Computed values

1. InGaZnO$_4$ in the amorphous state, Zn atom (with a share of the trapped electrons; neighbours O at 2.02, 2.04 and 2.13 Å; nearest metal In at 2.61 Å; 1.7 Å from the defect) at an O vacancy holding one H (charge -1; as H on metal; the missing O was bonded to 3 In and 1 Zn; nearest metals Zn at 1.7 Å, In at 2.0 Å, In at 2.3 Å, In at 2.3 Å and Zn at 3.0 Å): HSE06 ΔSCF on r2SCAN geometries (remark: not checked against measurements; a learned potential made the glass; it may ionize in a larger cell; metals trap two of the electrons, and in HSE06 such forms are almost never as stable as charge +1; without the cell's charged background, about 0.2 eV higher per unit of positive charge) Zn 2p core-level binding energy shift relative to the Zn average in the defect-free film -0.21 eV